We ran PW91 on the neutral Cl vacancy (V_Cl) in a sheet of cobalt chloride (CoCl2) (36-atom supercell, Cl-rich conditions) (remark: doubtful: it includes the strain energy of another functional's geometry) and found that its defect formation energy is 2.12 eV.

We ran DFT-r2SCAN on GaAl5AsP5 (space group Cm, No. 8) (remark: doubtful: it includes the strain energy of another functional's geometry) and found that its energy of mixing from GaAl5As6 and GaAl5P6 in the C2/m structure is 6.345 meV/atom.